DFT results

Compound, Space group, Case, Theory, Result
TiSi3O8, C2, -, SevenNet-0 (machine-learned potential), formation energy -2.89 eV/atom
orthorhombic IrNiSi₂, Pmn2₁, +1.5% shear strain between [100] and [001], MS2, calculated band gap 0.00 eV